Calculated properties

Task: estimate the hybrid DFT (HSE06) result for Ru substituting for Nb in Nb (Im-3m) (1 in 32).
Answer: density of states within about 0.4 eV of the Fermi level 1.126 states/eV per atom

Q: What does r2SCAN+SOC give for CaMg6In4 (P-6m2)?
A: The density of states within about 0.4 eV of the Fermi level is 0.342 states/eV per atom.

Task: estimate the DFT (r2SCAN) result for substitutional Ni on the Al site in MoAl$_{12}$ (Im$\bar{3}$) (x_Ni = 8.33%).
Answer: density of states within about 0.4 eV of the Fermi level 0.463 states/eV per atom

Q: What does vdW-DF3-opt1 give for Ta$_4$VGe$_3$ (I4/mcm)?
A: The density of states within about 0.4 eV of the Fermi level is 0.563 states/eV per atom.

Q: What does r2SCAN+SOC give for substitutional Ca on the Sn site in Cu3Au-type Pt$_3$Sn (1 in every 8 substituted)?
A: The density of states within about 0.4 eV of the Fermi level is 0.407 states/eV per atom.

Task: estimate the MS-B86bl result for Ba substituting for Sr (15-fold site) in Sr3Cu4Al2 (C2/m) (1 in 9).
Answer: density of states within about 0.4 eV of the Fermi level 0.507 states/eV per atom

Task: estimate the N12 result for La4Ni3Pt3Mn2Si8 (C2).
Answer: density of states within about 0.4 eV of the Fermi level 0.607 states/eV per atom, spin polarisation near the Fermi level -2.34 % and largest spin moment on one atom 2.634 μB

Q: What does BEEF-vdW give for substitutional Sn on the In site (site 1 of 3) in Ti$_6$TaIn$_5$ (Cmmm) (x_Sn = 6.67%)?
A: The density of states within about 0.4 eV of the Fermi level is 0.975 states/eV per atom.

Q: What does DFT (r2SCAN) give for RbCo2Se2 (I4/mmm) (remark: doubtful: it relaxed to a cell whose proportions differ from the given one's by over 8%)?
A: The density of states within about 0.4 eV of the Fermi level is 0.513 states/eV per atom, the spin polarisation near the Fermi level is -57.16 %, the shear modulus (Hill average) is 24.61 GPa, the Young's modulus (Hill average) is 61.35 GPa, the elastic constant C11 is 85.87 GPa and the elastic constant C12 is 16.37 GPa.

Task: estimate the DFT (LDA) result for substitutional Ti on the W site in WPd$_3$Cu$_2$ (P4/mmm) (1 in every 4 substituted).
Answer: density of states within about 0.4 eV of the Fermi level 0.672 states/eV per atom

Task: estimate the optB88-vdW result for Sr$_2$CaInN (P4/mmm).
Answer: density of states within about 0.4 eV of the Fermi level 0.862 states/eV per atom

Q: What does r2SCAN+rVV10 give for a neutral B interstitial in Ta$_4$AlSi (P4/mcc) (simulation box of 24 atoms)?
A: The density of states within about 0.4 eV of the Fermi level is 0.517 states/eV per atom.

Q: What does DFT (PBEsol) give for Ti$_2$Mn$_2$IrCoGe$_2$ (P$\bar{4}$m2)?
A: The density of states within about 0.4 eV of the Fermi level is 0.406 states/eV per atom.

Task: estimate the vdW-DF3-opt2 result for substitutional Si on the C site in Ta$_3$CN$_2$ (P$\bar{6}$m2) (x_Si = 25%).
Answer: density of states within about 0.4 eV of the Fermi level 0.330 states/eV per atom

Task: estimate the DFT (r2SCAN) result for a neutral O interstitial in W$_2$TiMoTe$_8$ (P$\bar{6}$m2) (simulation box of 36 atoms).
Answer: density of states within about 0.4 eV of the Fermi level 0.268 states/eV per atom

Task: estimate the GFN1-xTB (tight binding) result for ZrMo$_2$VS$_8$ (Pmm2) (remark: doubtful: it relaxed to a cell whose proportions differ from the given one's by over 8%).
Answer: density of states within about 0.4 eV of the Fermi level 0.787 states/eV per atom

Task: estimate the MS1 result for a Mo substitutional in fcc iridium (1 in every 27 substituted).
Answer: density of states within about 0.4 eV of the Fermi level 0.786 states/eV per atom

Q: What does PBEsol+D3(BJ) give for substitutional Si on the P site (site 2 of 2) in B$_7$N$_5$P$_2$ (R3m) (x_Si = 25%) (remark: doubtful: the result may owe much to the strain of another method's geometry)?
A: The density of states within about 0.4 eV of the Fermi level is 0.078 states/eV per atom.

Q: What does r2SCAN+rVV10 give for substitutional Nb on the Sc site in ScNi$_9$In$_2$ (R$\bar{3}$m) (1 in every 4 substituted)?
A: The density of states within about 0.4 eV of the Fermi level is 0.933 states/eV per atom, the spin polarisation near the Fermi level is -34.70 %, the net spin moment of the cell is 11.37 μB and the largest spin moment on one atom is 0.468 μB.

Task: estimate the AM05 result for substitutional Ga on the Al site in LaZn$_2$Al$_2$ (I4/mmm) (1 in every 10 substituted).
Answer: density of states within about 0.4 eV of the Fermi level 0.318 states/eV per atom

Q: What does DFT (PBEsol) give for Co$_8$Pd (I4/mmm)?
A: The density of states within about 0.4 eV of the Fermi level is 1.080 states/eV per atom, the spin polarisation near the Fermi level is -62.21 % and the largest spin moment on one atom is 1.723 μB.

Q: What does DFT (PBEsol) give for substitutional Mn on the Ti site (12-fold site) in Ti$_5$Te$_4$ (I4/m) (x_Mn = 6.67%)?
A: The density of states within about 0.4 eV of the Fermi level is 0.828 states/eV per atom, the spin polarisation near the Fermi level is 2.96 %, the net spin moment of the cell is 2.007 μB and the largest spin moment on one atom is 2.677 μB.

Q: What does r2SCAN+D4 give for a neutral P vacancy (site 1 of 2) in Ga$_6$N$_3$P$_2$As (Pm) (simulation box of 24 atoms)?
A: The density of states within about 0.4 eV of the Fermi level is 0.121 states/eV per atom.

Task: estimate the DFT (PBEsol) result for neutral Co on the Ir site in IrCo$_6$Pt (Pmmm) (simulation box of 32 atoms).
Answer: density of states within about 0.4 eV of the Fermi level 1.248 states/eV per atom, spin polarisation near the Fermi level -41.10 %, net spin moment of the cell 43.91 μB and largest spin moment on one atom 1.773 μB

Q: What does r2SCAN+D3(BJ)-ATM give for Zn$_3$Al$_2$Si$_3$N$_8$ (Pm)?
A: The density of states within about 0.4 eV of the Fermi level is 0.104 states/eV per atom.

Task: estimate the r2SCAN+SOC result for Ti4Ir3 (P63/m).
Answer: density of states within about 0.4 eV of the Fermi level 0.599 states/eV per atom

Task: estimate the DFT (r2SCAN) result for substitutional Ti on the vanadium site in V$_2$MoMn (Fm$\bar{3}$m) (x_Ti = 6.25%).
Answer: density of states within about 0.4 eV of the Fermi level 0.638 states/eV per atom

Task: estimate the DFT (r2SCAN) result for Co$_2$Pt$_3$NiCuAu (P$\bar{1}$).
Answer: density of states within about 0.4 eV of the Fermi level 0.713 states/eV per atom, spin polarisation near the Fermi level -53.73 % and largest spin moment on one atom 2.140 μB

Task: estimate the vdW-DF-cx result for Sc$_6$Zn$_5$Si (Cmmm).
Answer: density of states within about 0.4 eV of the Fermi level 0.730 states/eV per atom

Q: What does r2SCAN+rVV10 give for a neutral Ni vacancy (site 3 of 3) in Ni$_5$ZnAl$_2$ (Cmmm) (simulation box of 32 atoms)?
A: The density of states within about 0.4 eV of the Fermi level is 0.439 states/eV per atom.

Task: estimate the DFT (r2SCAN) result for Ca2Pt3AlGe4 (P-4m2).
Answer: density of states within about 0.4 eV of the Fermi level 0.385 states/eV per atom

Q: What does hybrid DFT (HSE06) give for Ca$_3$MgIn$_{12}$ (P4/mmm) (remark: doubtful)?
A: The density of states within about 0.4 eV of the Fermi level is 0.418 states/eV per atom.